Relaxed structures from a DFT study of these cases:
- an Al vacancy with added 2 H near the interface of amorphous Al2O3 on amorphous InGaZnO4
- an Al vacancy near the interface of amorphous Al2O3 on amorphous InGaZnO4

They can include metastable forms and reference structures, such as a clean host or a free molecule. Learned potentials proposed many of the starting structures, and made any amorphous part.

A periodic cell (Al51Ga20H2In20O158Zn20, charge -1), relaxed in r2SCAN:
271
Lattice="11 0 0 0 11 0 0 0 25.6374" pbc="T T T"
O 7.595 9.486 0.235
Ga 8.297 3.739 0.328
O 0.292 9.919 0.253
In 2.578 3.942 0.505
Zn 6.909 0.242 0.657
Zn 3.586 0.526 0.69
O 5.728 7.181 0.661
Ga 5.704 5.295 1.092
O 8.983 5.314 1.09
In 3.595 7.512 1.079
O 1.404 7.714 1.124
In 9.429 9.093 1.088
O 5.873 3.22 1.183
In 10.963 6.138 1.169
O 3.849 5.387 1.309
O 3.095 2.195 1.629
O 9.073 2.644 1.618
O 3.368 9.776 1.569
Zn 10.974 2.876 1.657
O 0.411 0.96 1.761
Zn 1.496 9.636 1.846
O 0.934 4.448 2.17
O 5.748 0.281 2.262
O 9.676 7.513 2.531
Ga 5.822 2.084 2.573
O 8.843 10.545 2.56
O 6.414 5.538 2.872
Zn 8.465 5.781 2.958
Ga 10.419 0.285 3.15
O 4.357 7.691 3.083
Ga 2.873 1.999 3.426
Zn 8.866 2.815 3.538
O 0.445 9.696 3.499
In 4.346 9.873 3.451
O 1.111 6.69 3.666
O 7.177 1.998 3.822
O 4.621 2.655 3.887
Zn 5.022 4.672 4.002
Ga 1.352 4.842 3.959
Ga 10.785 7.937 3.958
O 2.934 0.318 4.104
O 9.342 4.513 4.246
O 1.649 2.967 4.345
Zn 2.931 7.089 4.265
In 6.088 7.323 4.303
In 7.513 10.908 4.28
O 6.116 9.396 4.411
O 10.1 1.438 4.534
O 3.22 5.153 4.543
O 7.975 6.888 5.012
Zn 1.657 10.145 5.026
O 3.024 8.806 5.111
Ga 5.71 2.373 5.526
O 6.195 4.173 5.531
Zn 0.098 2.87 5.636
O 10.706 8.066 5.745
O 8.853 10.097 5.681
O 0.83 4.856 5.853
O 6.631 0.887 6.016
In 8.29 4.97 5.964
O 5.08 6.773 6.095
In 2.77 3.989 6.338
O 4.109 2.278 6.547
Zn 0.32 6.483 6.73
In 8.749 8.21 6.667
O 0.922 10.69 6.736
In 9.864 0.483 6.827
In 3.929 8.262 6.926
Zn 2.735 0.87 7.08
O 9.697 2.601 7.064
O 1.465 2.492 7.154
O 4.161 10.36 7.31
Zn 5.63 5.345 7.381
O 9.442 6.227 7.372
O 1.804 7.595 7.585
In 6.386 10.8 7.742
O 7.425 4.434 7.791
O 7.008 8.755 7.753
Ga 0.87 9.2 7.869
O 3.952 4.468 7.989
O 8.412 0.387 8.39
O 10.149 8.887 8.448
In 8.032 2.557 8.529
Ga 4.341 2.693 8.535
O 6.017 1.909 8.625
In 0.23 3.067 8.77
Zn 8.518 5.53 9.024
O 4.188 8.275 9.023
O 3.282 1.15 9.068
Ga 3.862 10.17 9.224
O 10.91 1.04 9.301
O 5.903 6.033 9.271
O 1.95 9.718 9.346
O 9.443 3.842 9.628
Zn 2.275 7.53 9.571
In 6.305 8.092 9.607
O 5.655 10.422 9.791
Zn 1.605 0.52 9.999
O 1.617 3.95 10.018
Ga 9.979 7.926 10.056
O 8.331 7.065 10.202
In 9.357 0.217 10.413
O 4.462 3.38 10.392
Ga 4.689 5.244 10.378
O 0.483 6.951 10.387
Zn 5.977 1.317 10.539
O 7.911 1.744 10.633
O 3.195 6.366 10.791
Ga 2.786 3.048 11.187
O 9.781 9.369 11.247
O 2.099 1.413 11.602
In 9.118 3.086 11.67
In 1.163 5.385 11.661
O 5.975 8.335 11.699
O 3.465 9.328 11.814
Zn 7.396 6.468 12.023
Ga 4.286 7.479 11.965
O 5.39 5.834 12.064
O 5.206 1.043 12.246
O 10.939 3.681 12.29
Zn 5.245 10.111 12.345
O 10.071 1.03 12.388
O 8.06 4.683 12.454
O 2.748 4.207 12.596
Ga 0.855 1.232 12.914
Ga 9.87 8.943 13.049
O 8.347 7.803 13.246
Ga 2.327 9.094 13.276
O 0.571 8.257 13.423
Zn 4.319 4.844 13.461
O 3.312 7.365 13.505
Ga 5.893 1.905 13.661
O 7.765 2.135 13.66
O 0.457 5.636 13.679
O 1.493 10.74 13.802
O 5.804 3.705 13.987
Al 7.647 3.976 14.016
Al 10.989 3.991 14.088
O 6.295 10.15 14.135
O 0.716 2.347 14.344
Ga 7.155 8.553 14.398
O 9.53 10.044 14.486
Al 0.509 7.001 14.729
In 9.31 1.155 14.754
O 9.345 3.713 14.848
O 7.312 5.455 15.036
H 8.06 6.065 15.11
O 3.043 9.242 15.111
O 4.093 5.701 15.35
Al 3.589 7.52 15.318
O 5.28 1.426 15.383
O 5.751 7.598 15.358
Al 1.854 10.463 15.554
O 1.931 6.763 15.715
O 10.135 7.332 15.724
Al 6.184 10.944 15.738
O 3.022 3.388 15.769
Al 5.752 5.8 15.941
O 0.624 4.236 15.993
Al 2.414 5.047 16.047
Al 9.765 9.013 15.995
Al 1.355 2.493 16.062
O 7.978 8.734 16.134
O 7.809 0.494 16.199
O 2.214 0.984 16.278
Al 4.581 2.791 16.37
O 0.394 9.763 16.362
O 10.503 1.88 16.556
Al 9.795 3.579 16.677
O 5.704 4.153 16.794
H 9.324 6.033 16.785
O 5.504 9.774 16.869
Al 6.541 8.241 17.012
O 9.016 5.194 17.211
O 8.07 2.942 17.286
O 3.903 7.667 17.293
O 6.65 6.401 17.459
Al 7.264 4.484 17.599
Al 7.896 1.262 17.782
O 2.479 5.207 17.825
Al 4.135 9.314 17.849
O 2.696 10.191 17.751
O 4.278 1.967 17.899
O 1.54 2.591 18.042
Al 2.629 1.062 18.121
Al 0.938 9.619 18.059
Al 2.68 6.875 18.326
O 10.341 3.548 18.518
O 1.344 7.979 18.542
O 6.49 0.592 18.638
Al 10.875 1.808 18.625
O 10.165 9.129 18.605
Al 1.162 4.3 18.679
O 0.831 0.228 18.845
O 9.291 0.877 18.79
O 6.82 8.531 18.759
O 0.153 5.765 18.964
Al 7.24 6.808 19.2
O 7.499 4.78 19.346
Al 9.483 5.058 19.264
Al 10.697 7.475 19.294
Al 5.109 1.557 19.447
O 8.972 6.843 19.387
O 4.563 9.355 19.631
Al 9.468 10.356 19.671
Al 6.385 10.015 19.784
O 3.336 0.924 19.873
O 3.448 6.749 19.928
O 5.992 2.831 20.447
O 1.918 4.236 20.356
O 5.953 6.414 20.372
O 0.456 1.947 20.452
O 7.981 10.233 20.533
Al 0.966 0.226 20.722
Al 4.842 7.788 20.738
Al 6.167 4.646 20.792
O 5.558 0.384 20.866
O 2.072 9.787 20.863
Al 3.759 10.512 20.927
O 9.79 4.703 20.98
O 0.117 7.51 21.027
Al 2.961 5.493 21.063
O 10.432 10.41 21.107
Al 1.318 3.006 21.494
O 6.196 8.802 21.475
O 4.39 4.597 21.644
Al 6.598 1.677 21.81
Al 0.068 5.803 21.83
Al 1.672 8.197 21.784
O 3.614 8.233 22.013
Al 7.593 9.632 22.142
O 1.834 6.291 22.161
O 8.268 2.348 22.253
O 7.201 4.871 22.309
Al 8.876 4.195 22.412
O 1.006 0.498 22.544
O 2.716 2.461 22.51
O 0.472 3.989 22.658
O 3.871 10.933 22.75
Al 4.155 3.392 22.923
Al 10.613 10.263 22.886
O 6.984 0.117 23.008
O 9.06 9.09 22.999
O 5.626 2.43 23.121
O 9.8 5.955 23.109
Al 2.482 0.86 23.319
O 0.776 8.882 23.289
O 5.035 6.438 23.621
Al 4.157 7.907 23.638
Al 6.59 5.764 23.723
Al 5.35 10.825 23.73
Al 9.288 7.478 23.776
Al 8.709 1.724 23.873
O 10.004 0.536 24.2
O 9.323 3.542 24.207
O 7.591 7.171 24.203
Al 0.11 3.935 24.344
O 5.372 9.126 24.261
O 4.071 3.492 24.691
O 2.838 8.049 24.763
O 2.164 0.537 24.98
Al 5.723 2.658 25.019
Al 1.056 8.403 25.022
O 6.703 4.603 25.1
O 5.194 0.826 25.195
O 7.507 1.952 25.178
O 1.008 5.152 25.219
O 10.274 7.679 25.241
Al 6.575 8.227 25.215
O 0.587 2.576 25.359
Al 0.459 0.746 25.525

A periodic cell (Al51Ga20H2In20O158Zn20, charge -1), relaxed in r2SCAN:
271
Lattice="11 0 0 0 11 0 0 0 25.6374" pbc="T T T"
O 7.59 9.485 0.233
O 0.278 9.912 0.244
Ga 8.294 3.742 0.322
In 2.569 3.942 0.506
Zn 6.901 0.243 0.647
Zn 3.566 0.527 0.678
O 5.72 7.186 0.665
Ga 5.697 5.298 1.093
O 8.978 5.317 1.091
In 3.585 7.513 1.083
O 1.393 7.711 1.121
In 9.421 9.087 1.087
O 5.856 3.216 1.185
In 10.957 6.131 1.159
O 3.84 5.388 1.309
O 3.079 2.19 1.628
O 9.065 2.647 1.618
O 3.359 9.78 1.568
Zn 10.968 2.87 1.651
O 0.397 0.951 1.753
Zn 1.486 9.637 1.836
O 0.93 4.445 2.167
O 5.759 0.275 2.268
O 9.678 7.51 2.53
Ga 5.825 2.079 2.573
O 8.843 10.536 2.567
O 6.412 5.539 2.872
Zn 8.465 5.78 2.959
O 4.354 7.694 3.085
Ga 10.419 0.28 3.153
Ga 2.876 1.995 3.428
In 4.345 9.874 3.448
Zn 8.868 2.813 3.539
O 0.45 9.694 3.501
O 1.118 6.687 3.668
O 7.177 1.999 3.829
O 4.624 2.65 3.887
Zn 5.028 4.667 4.003
Ga 1.357 4.84 3.957
Ga 10.791 7.934 3.955
O 2.936 0.316 4.112
O 9.346 4.511 4.247
O 1.653 2.967 4.345
Zn 2.935 7.087 4.273
In 6.089 7.323 4.305
In 7.511 10.903 4.28
O 6.11 9.396 4.421
O 10.106 1.436 4.537
O 3.227 5.15 4.544
O 7.978 6.888 5.012
Zn 1.658 10.139 5.033
O 3.027 8.803 5.119
Ga 5.722 2.371 5.525
O 6.201 4.173 5.535
Zn 0.109 2.871 5.64
O 10.713 8.065 5.743
O 8.857 10.096 5.683
O 0.841 4.856 5.857
O 6.646 0.889 6.024
In 8.299 4.972 5.965
O 5.085 6.771 6.101
In 2.783 3.988 6.339
O 4.124 2.276 6.552
Zn 0.332 6.487 6.731
In 8.762 8.209 6.668
O 0.93 10.688 6.747
In 9.87 0.484 6.821
In 3.94 8.265 6.931
Zn 2.752 0.867 7.087
O 9.711 2.602 7.072
O 1.48 2.492 7.159
O 4.175 10.359 7.324
Zn 5.641 5.341 7.382
O 9.453 6.229 7.373
O 1.81 7.6 7.598
In 6.4 10.799 7.747
O 7.441 4.432 7.794
O 7.024 8.755 7.754
Ga 0.883 9.208 7.894
O 3.964 4.465 7.995
O 8.428 0.39 8.396
In 8.046 2.56 8.54
Ga 4.355 2.691 8.543
O 10.163 8.891 8.471
O 6.03 1.91 8.64
In 0.239 3.069 8.769
Zn 8.533 5.533 9.028
O 4.206 8.268 9.027
O 3.303 1.148 9.075
Ga 3.882 10.162 9.242
O 10.93 1.046 9.311
O 5.928 6.027 9.273
O 1.969 9.721 9.366
O 9.457 3.845 9.644
Zn 2.295 7.518 9.574
In 6.327 8.086 9.605
O 5.679 10.412 9.798
Zn 1.628 0.533 10.005
O 1.611 3.968 10.026
Ga 9.995 7.94 10.086
O 8.353 7.067 10.212
In 9.376 0.22 10.415
O 4.468 3.385 10.405
Ga 4.715 5.246 10.386
O 0.502 6.966 10.413
Zn 5.995 1.307 10.546
O 7.929 1.746 10.643
O 3.218 6.363 10.795
Ga 2.79 3.077 11.195
O 9.804 9.384 11.278
O 2.112 1.44 11.603
In 9.127 3.088 11.691
In 1.145 5.383 11.667
O 6.023 8.306 11.704
O 3.526 9.331 11.807
Zn 7.439 6.488 12.044
Ga 4.314 7.47 11.968
O 5.406 5.827 12.077
O 5.256 1.018 12.264
O 10.954 3.671 12.328
O 10.084 1.014 12.394
Zn 5.324 10.086 12.362
O 8.073 4.692 12.468
O 2.732 4.226 12.619
Ga 0.862 1.26 12.908
Ga 9.889 9.012 13.095
O 8.42 7.817 13.269
Ga 2.384 9.125 13.265
Zn 4.33 4.837 13.465
O 3.322 7.376 13.504
O 0.596 8.316 13.467
Ga 5.93 1.909 13.666
O 7.799 2.148 13.686
O 0.381 5.678 13.675
O 1.553 10.771 13.774
O 5.818 3.705 13.987
Al 7.66 4.003 14.039
Al 10.993 4.009 14.131
O 6.363 10.099 14.144
O 0.671 2.322 14.372
Ga 7.204 8.485 14.44
O 9.568 10.054 14.583
Al 0.612 7.032 14.693
In 9.346 1.18 14.788
O 9.346 3.729 14.885
O 7.333 5.46 15.085
O 3.1 9.267 15.098
O 4.117 5.698 15.349
Al 3.651 7.536 15.319
O 5.327 1.409 15.387
O 5.752 7.588 15.362
Al 1.907 10.494 15.518
H 8.1 5.694 15.643
O 1.98 6.774 15.711
Al 6.219 10.915 15.725
O 3.056 3.378 15.768
O 10.279 7.399 15.841
O 0.687 4.268 15.952
Al 2.458 5.043 16.048
Al 5.762 5.775 15.978
Al 1.361 2.513 16.074
O 7.851 0.416 16.227
O 8.028 8.637 16.175
Al 9.772 9.132 16.189
O 2.225 1.001 16.279
H 9.818 6.675 16.318
O 0.476 9.773 16.334
Al 4.609 2.773 16.374
O 10.499 1.913 16.587
Al 9.706 3.596 16.732
O 5.705 4.135 16.826
O 5.535 9.758 16.862
Al 6.548 8.217 17.035
O 8.921 5.16 17.238
O 8.017 2.861 17.319
O 3.9 7.686 17.298
O 6.582 6.412 17.494
Al 7.271 4.43 17.65
Al 7.881 1.202 17.805
O 2.492 5.217 17.825
O 2.748 10.221 17.76
O 4.297 1.954 17.902
Al 4.172 9.322 17.86
O 1.552 2.603 18.039
Al 1.012 9.648 18.023
Al 2.65 1.083 18.12
Al 2.676 6.889 18.322
O 10.109 9.146 18.419
O 10.354 3.551 18.524
O 1.337 8.009 18.528
Al 10.873 1.81 18.612
O 6.476 0.555 18.659
Al 1.149 4.315 18.658
O 0.835 0.223 18.826
O 9.297 0.857 18.791
O 6.811 8.533 18.779
O 0.142 5.796 18.872
Al 9.46 5.099 19.159
Al 7.218 6.796 19.21
Al 10.682 7.484 19.239
O 7.451 4.796 19.386
O 8.957 6.883 19.375
Al 5.113 1.555 19.459
O 4.562 9.361 19.646
Al 9.464 10.322 19.632
Al 6.383 10.004 19.81
O 3.334 0.944 19.883
O 3.423 6.764 19.933
O 1.875 4.256 20.35
O 0.448 1.93 20.437
O 5.935 6.43 20.404
O 5.98 2.833 20.456
O 7.995 10.218 20.533
Al 0.968 0.214 20.7
Al 6.154 4.654 20.802
Al 4.828 7.797 20.751
O 5.556 0.389 20.883
O 9.775 4.748 20.912
O 2.087 9.789 20.853
Al 3.761 10.529 20.93
O 0.122 7.527 20.968
Al 2.939 5.498 21.059
O 10.456 10.344 21.053
Al 1.283 3.01 21.479
O 6.183 8.823 21.489
O 4.364 4.597 21.643
Al 6.594 1.691 21.816
Al 0.036 5.827 21.776
Al 1.67 8.196 21.767
O 3.6 8.219 22.025
Al 7.589 9.64 22.148
O 8.271 2.355 22.243
O 1.797 6.287 22.151
O 7.2 4.866 22.313
Al 8.895 4.213 22.37
O 0.986 0.483 22.523
O 2.678 2.474 22.512
O 0.389 3.963 22.633
O 3.857 10.943 22.752
Al 4.133 3.391 22.922
Al 10.606 10.248 22.857
O 6.981 0.125 23.014
O 9.059 9.092 22.992
O 5.611 2.436 23.123
O 9.784 5.97 23.068
Al 2.455 0.862 23.307
O 0.766 8.87 23.273
O 5.034 6.437 23.631
Al 4.151 7.903 23.647
Al 6.59 5.76 23.724
Al 5.34 10.829 23.727
Al 9.28 7.479 23.768
Al 8.703 1.735 23.867
O 9.994 0.535 24.181
O 9.305 3.553 24.212
O 7.586 7.173 24.203
Al 0.094 3.925 24.334
O 5.363 9.129 24.263
O 4.054 3.488 24.691
O 2.829 8.047 24.766
O 2.143 0.532 24.968
Al 5.711 2.66 25.021
Al 1.045 8.396 25.012
O 6.692 4.606 25.108
O 5.183 0.825 25.196
O 7.497 1.954 25.175
O 0.998 5.141 25.205
O 10.267 7.67 25.232
Al 6.567 8.227 25.214
O 0.57 2.568 25.353
Al 0.438 0.739 25.514

A periodic cell (Al51Ga20H2In20O158Zn20, charge -1), relaxed in r2SCAN:
271
Lattice="11 0 0 0 11 0 0 0 25.6374" pbc="T T T"
O 7.593 9.482 0.237
O 0.288 9.913 0.248
Ga 8.294 3.741 0.298
In 2.583 3.942 0.491
Zn 6.877 0.236 0.628
Zn 3.606 0.52 0.69
O 5.728 7.178 0.654
Ga 5.703 5.292 1.082
O 8.977 5.324 1.053
In 3.595 7.515 1.084
O 1.399 7.707 1.123
In 9.425 9.092 1.094
O 5.88 3.231 1.173
In 10.961 6.132 1.151
O 3.846 5.388 1.314
O 3.088 2.2 1.618
O 9.064 2.656 1.595
Zn 10.969 2.872 1.637
O 3.361 9.76 1.563
O 0.413 0.958 1.739
Zn 1.493 9.634 1.839
O 5.647 0.312 2.173
O 0.916 4.447 2.178
O 9.683 7.504 2.532
Ga 5.811 2.086 2.56
O 8.852 10.515 2.606
O 6.411 5.555 2.871
Zn 8.455 5.778 2.911
Ga 10.43 0.296 3.135
O 4.371 7.71 3.094
Ga 2.878 2.001 3.415
In 4.38 9.898 3.428
Zn 8.839 2.827 3.51
O 0.455 9.701 3.504
O 1.127 6.692 3.69
O 7.157 1.967 3.818
O 4.621 2.667 3.882
Zn 5.015 4.691 4.003
Ga 1.341 4.836 3.963
Ga 10.797 7.937 3.955
O 2.952 0.319 4.096
O 9.288 4.535 4.222
Zn 2.946 7.099 4.284
In 6.107 7.361 4.292
O 1.666 2.958 4.361
O 6.172 9.446 4.378
In 7.612 10.939 4.391
O 10.072 1.49 4.459
O 3.211 5.157 4.559
O 7.978 6.938 5.037
Zn 1.677 10.145 5.015
O 3.053 8.816 5.135
Ga 5.709 2.37 5.516
O 6.184 4.174 5.53
Zn 0.082 2.776 5.634
O 10.719 8.068 5.748
O 0.789 4.814 5.847
O 8.917 10.16 5.826
In 8.267 5.004 5.945
O 6.657 0.922 6.076
O 5.107 6.782 6.089
In 2.743 3.955 6.322
O 4.104 2.257 6.546
Zn 0.316 6.459 6.701
In 8.758 8.222 6.68
O 0.984 10.667 6.759
In 3.968 8.264 6.938
In 9.93 0.411 7.128
Zn 2.75 0.841 7.088
O 9.693 2.543 7.122
O 1.446 2.464 7.167
Zn 5.615 5.333 7.371
O 9.443 6.241 7.373
O 4.193 10.351 7.36
O 1.827 7.547 7.576
O 7.428 4.452 7.779
O 7.006 8.766 7.767
Ga 0.91 9.146 7.842
In 6.372 10.811 7.789
O 3.933 4.459 7.973
O 10.172 8.933 8.438
O 8.345 0.392 8.539
Ga 4.313 2.688 8.529
In 7.996 2.583 8.551
O 5.991 1.92 8.659
In 0.186 3.078 8.762
Zn 8.518 5.558 9.015
O 4.202 8.256 9.042
O 3.27 1.139 9.078
O 10.856 1.01 9.271
O 5.898 6.013 9.276
Ga 3.865 10.145 9.281
O 1.954 9.689 9.351
Zn 2.271 7.509 9.557
In 6.315 8.074 9.609
O 9.409 3.873 9.659
Zn 1.574 0.504 9.949
O 5.649 10.418 9.86
O 1.582 3.956 9.991
Ga 9.968 7.988 10.062
O 8.332 7.097 10.203
O 4.424 3.375 10.393
Ga 4.668 5.238 10.377
O 0.455 6.977 10.369
In 9.305 0.312 10.526
Zn 5.931 1.361 10.568
O 7.86 1.845 10.705
O 3.167 6.358 10.787
Ga 2.743 3.047 11.17
O 9.749 9.423 11.263
O 2.027 1.418 11.553
In 1.117 5.383 11.608
In 9.007 3.224 11.742
O 6.03 8.279 11.734
O 3.537 9.331 11.779
Ga 4.283 7.46 11.966
O 5.34 5.822 12.066
Zn 7.378 6.544 12.059
O 5.196 1.03 12.279
O 10.888 3.697 12.281
Zn 5.333 10.101 12.322
O 10.05 1.033 12.464
O 2.68 4.208 12.578
O 8.024 4.814 12.617
Ga 0.851 1.25 12.925
Ga 9.893 9.062 13.072
Ga 2.396 9.163 13.241
O 8.442 7.828 13.325
O 0.611 8.343 13.347
Zn 4.253 4.828 13.46
O 3.271 7.386 13.494
O 0.428 5.673 13.638
Ga 5.862 1.941 13.676
O 7.727 2.211 13.696
O 1.554 10.777 13.795
O 5.725 3.722 13.977
Al 0.015 4.008 14.081
O 6.345 10.134 14.138
Al 7.597 4.052 14.171
O 0.788 2.393 14.323
Ga 7.151 8.512 14.418
O 9.58 10.118 14.547
Al 0.658 7.071 14.582
In 9.289 1.242 14.759
O 9.399 3.675 14.847
H 9.388 7.106 15.062
O 3.107 9.269 15.083
O 4.055 5.715 15.341
Al 3.615 7.535 15.316
O 5.761 7.559 15.327
O 5.3 1.43 15.41
O 7.296 5.182 15.468
Al 1.911 10.473 15.545
O 10.167 7.424 15.557
O 1.919 6.803 15.718
Al 6.206 10.945 15.735
O 3.02 3.393 15.784
O 0.643 4.263 15.978
Al 5.709 5.75 15.975
Al 1.377 2.504 16.058
Al 2.411 5.059 16.059
O 8.031 8.671 16.145
Al 9.764 9.171 16.099
O 7.841 0.46 16.215
O 2.221 0.987 16.284
O 0.473 9.705 16.332
Al 4.563 2.786 16.417
O 10.544 1.882 16.545
Al 9.825 3.579 16.674
H 9.268 6.032 16.817
O 5.536 9.748 16.846
O 5.556 4.153 16.964
Al 6.567 8.22 17.024
O 8.088 2.947 17.218
O 9.101 5.201 17.274
O 3.889 7.678 17.279
Al 7.284 4.537 17.386
O 6.581 6.449 17.499
O 2.725 10.184 17.741
Al 7.894 1.29 17.777
O 2.458 5.228 17.827
Al 4.17 9.313 17.845
O 4.261 1.899 17.908
O 1.551 2.595 18.044
Al 0.985 9.613 18.043
Al 2.626 1.053 18.131
Al 2.687 6.884 18.336
O 10.352 3.539 18.515
O 1.329 7.975 18.546
O 10.132 9.139 18.47
O 6.498 0.598 18.631
Al 10.888 1.808 18.617
Al 1.158 4.3 18.69
O 0.84 0.215 18.818
O 9.301 0.883 18.766
O 6.849 8.551 18.765
O 0.152 5.761 18.995
Al 9.454 5.054 19.243
Al 7.232 6.79 19.187
O 7.498 4.789 19.257
Al 10.686 7.469 19.292
Al 5.112 1.55 19.448
O 8.97 6.863 19.378
O 4.577 9.351 19.624
Al 9.471 10.351 19.629
Al 6.401 10.017 19.782
O 3.309 0.914 19.899
O 3.46 6.753 19.926
O 0.464 1.93 20.439
O 6.006 2.821 20.433
O 1.929 4.221 20.351
O 5.969 6.415 20.386
O 8 10.249 20.526
Al 0.992 0.213 20.7
Al 6.196 4.635 20.73
Al 4.858 7.784 20.744
O 2.081 9.761 20.839
O 5.559 0.38 20.858
Al 3.762 10.495 20.925
O 9.772 4.702 20.963
O 0.103 7.526 21.02
Al 2.97 5.485 21.05
O 10.46 10.372 21.055
Al 1.324 2.992 21.485
O 6.206 8.814 21.472
O 4.396 4.589 21.622
Al 6.604 1.679 21.798
Al 0.056 5.801 21.799
Al 1.675 8.186 21.774
O 3.622 8.23 22.01
O 1.826 6.288 22.13
Al 7.607 9.635 22.131
O 8.277 2.337 22.239
O 7.205 4.859 22.28
Al 8.875 4.18 22.396
O 1.016 0.478 22.521
O 2.716 2.456 22.512
O 0.463 3.979 22.636
O 3.871 10.921 22.738
Al 4.16 3.393 22.906
Al 10.622 10.248 22.852
O 6.992 0.115 22.999
O 9.073 9.087 22.982
O 5.631 2.433 23.104
O 9.809 5.953 23.097
Al 2.485 0.851 23.311
O 0.783 8.875 23.28
O 5.039 6.438 23.61
Al 4.157 7.904 23.638
Al 6.593 5.758 23.691
Al 5.353 10.819 23.709
Al 9.293 7.474 23.765
Al 8.709 1.709 23.859
O 10.011 0.527 24.174
O 9.323 3.535 24.191
O 7.592 7.168 24.184
Al 0.11 3.93 24.325
O 5.374 9.124 24.258
O 4.076 3.502 24.677
O 2.837 8.038 24.762
O 2.17 0.527 24.973
Al 5.726 2.664 24.998
Al 1.054 8.399 25.016
O 6.702 4.599 25.074
O 5.186 0.834 25.157
O 7.505 1.946 25.162
O 1.01 5.141 25.21
O 10.271 7.678 25.235
Al 6.579 8.219 25.204
O 0.586 2.569 25.341
Al 0.463 0.739 25.507
